Ir1 Ti1 (space group Cmcm) / DFT-LDA (remark: doubtful: it includes the strain energy of another functional's geometry) / E_form -0.9 eV/atom